DFT results

| crystal | space group | case | functional | remark | result |
|---|---|---|---|---|---|
| Zn-doped ferromagnetic Co(0001) (one Co site substituted, 4.0 Å below the surface) | - | - | r2SCAN+rVV10 on rescaled rev-vdW-DF2 geometries | the same calculation in rev-vdW-DF2 missed its lab check on pure metals | substitution energy (Zn taken from solid Zn, Co returned to ferromagnetic solid Co) 0.26 eV |
| zincblende Ge0.5Si0.5 | - | calcium atom occupying a silicon lattice site (Ca_Si), ordered model, charge -2, Ca relaxed off the site, no free-carrier scattering, 1e20 defects/cm³ | r2SCAN + T-matrix and Boltzmann transport | this method missed its lab check on dopants that give free carriers; the real, disordered material conducts heat much less well | lattice thermal conductivity at 300 K (free paths limited by boundaries to 20 nm) 6.56 W/(m K); lattice thermal conductivity at 300 K (free paths limited by boundaries to 100 nm) 11.5 W/(m K); lattice thermal conductivity at 300 K (free paths limited by boundaries to 1000 nm) 17.9 W/(m K) |
| ZnS | F-43m | slip by 1/2[1-10] on (111), in the shuffle set | r2SCAN | not checked against measurements | unstable stacking fault energy (relaxed only along the normal) 986 mJ/m²; fraction of the slip at the energy's maximum (relaxed only along the normal) 0.5; greatest restoring stress (relaxed only along the normal) 8.65 GPa |
| gas-phase negative ion formation via e⁻ + HfH2Cl → HfHCl⁻ + H | - | - | ωB97M-V//ωB97X-D3(BJ) | not checked against measurements | thermochemical threshold energy at 0 K 2.15 eV |
| NiSi (nickel monosilicide) | Pnma, orthorhombic | isolated 0.84 nm thick (001) slab, 12 atomic layers, both faces Si-terminated and cut 0.59 Å above the next Ni layer, with 5.9 N atoms/nm² adsorbed in an ordered layer on the top face | RPBE on rescaled r2SCAN geometries | not checked against measurements | adsorption energy per N atom (against ½ N2, negative if bound, without zero-point energy) 0.24 eV |
| pair of neutral Rb and Rh atoms in vacuum | - | lowest electronic state found, classical scattering by the repulsive part of the potential, by centre-of-mass energy | scalar-relativistic CCSD(T) | not checked against measurements; less sure, as one determinant describes the pair poorly | momentum-transfer cross section (at 100 eV) 4.59 Å²; momentum-transfer cross section (at 300 eV) 3.01 Å²; momentum-transfer cross section (at 1000 eV) 1.70 Å²; momentum-transfer cross section (at 3000 eV) 0.885 Å² |
| TiO2 in the rutile structure | - | (001) film at -1% biaxial strain, space group P42/mnm, the ideal rutile cell's axes a ≤ b | PBEsol | the same calculation in r2SCAN+rVV10 missed its lab check; r2SCAN+rVV10 missed a lab check of how strain shifts anatase's soft mode; undoped rutile TiO2 comes out much too soft | soft-mode frequency along a 109 cm-1; soft-mode frequency along b 109 cm-1; soft-mode frequency along c 85 cm-1; soft-mode share of the ionic permittivity along a 0.98; soft-mode share of the ionic permittivity along b 0.98; soft-mode share of the ionic permittivity along c 1 |
| H atom transfer from adsorbed CH3N(CH3)CH2CHN(CH2)CH3 to the Si-terminated NiSi2(111) surface, leaving CH3N(CH3)CH2CN(CH2)CH3* | - | - | r2SCAN+rVV10//rev-vdW-DF2 | the same calculation in rev-vdW-DF2 missed its lab check | activation barrier from the adsorbed reactant 0.91 eV |
| hydrogenated amorphous silicon carbide (SiC:H) with 42% H (modelled as Si40C44H60) | - | reaction Si-H + H2 → Si-H + H2 of one molecule with one Si-H bond, at one 1.5 Å bond picked for a low product, with the attacked Si bonded to 1 H and 3 C, and the leaving H to 1 Si | r2SCAN+rVV10 | not checked against measurements; the glass is a bond-switching model | energy of the molecule beside the bond before it reacts (relative to the free gas and the empty glass) -0.08 eV |
| clean wurtzite ZnO(10-10) surface | - | etch step *OH + *OH → *O + H2O(g) (H2O forming from OH and a neighbouring OH; once the site has reacted with 2 HCl), 1.34 nm² cell | ωB97M-V//r2SCAN+rVV10 | not checked against measurements; a better way to the gas may need less | desorption energy of the gaseous product 1.17 eV |
| CCN* → CN* + C* on Si-terminated PtSi(011) (b < a < c setting) | - | - | rev-vdW-DF2 | this method missed its lab check; the surface itself rearranges | activation barrier from the adsorbed reactant 2.14 eV |
| the reaction MoO2Br2* → MoO2Br* + Br* on Mo(110) | - | - | RPBE//rev-vdW-DF2 | this method puts whole depositions too far uphill | reaction energy (each species adsorbed separately) -0.31 eV |
| amorphous mixed oxide of indium, gallium and zinc in the atomic proportions 2:1:1 | - | In atom (bonded to 5 O; 3.50 Å from the defect) at an O vacancy holding two H (charge 0; as two H on metals; the missing O was bonded to 2 In and 2 Zn; nearest metals Zn at 2.0 Å, In at 2.1 Å, In at 2.2 Å, Zn at 2.5 Å and Zn at 3.4 Å) | r2SCAN | not checked against measurements; a learned potential made the glass; with the core hole its sign may differ | initial-state In 1s binding-energy shift (relative to its element's mean in the defect-free film) 0.42 eV; initial-state In 1s binding-energy shift (relative to the same atom without the defect) 0.09 eV |
| Cl atom transfer from adsorbed SiCl3I to the Si-terminated CoSi2(111) surface, leaving SiCl2I* | - | - | optB88-vdW//rev-vdW-DF2 | not checked against measurements | reaction energy (each species adsorbed separately) -0.78 eV |
| product complex of the gas-phase abstraction TiCpCl3 + CH3 → TiCpCl2 + CH3Cl | - | doublet | ωB97X-D3(BJ) | - | Ti-Cl distance (bond that the reaction breaks) 2.56 Å; Ti-Cl Mayer bond order (bond that the reaction breaks) 0.38; C-Cl distance (bond that the reaction forms) 1.79 Å; C-Cl Mayer bond order (bond that the reaction forms) 0.90 |
| anion dissociation (GeCl3(NH2)⁻ → GeCl2(NH2) + Cl⁻, gas phase) | - | - | ωB97M-V//ωB97X-D3(BJ) | not checked against measurements | dissociation energy at 0 K 1.74 eV |